Q: What does r²SCAN+rVV10 give for the band of the bend of OH bonded to Si (the lower in wavenumber of 2 such; 2 modes per cell) at the reacting site after the step O-H* + SiMe3(OMe) → O-SiMe2(OMe)* + CH4 on amorphous SiO2 with 4.1 OH per nm² (1.5 nm² cell) (remark: not checked against measurements; one small patch, and a learned potential made the glass; the product may have lower forms)?
A: The infrared intensity (per cell, field normal to the surface) is 20 km/mol.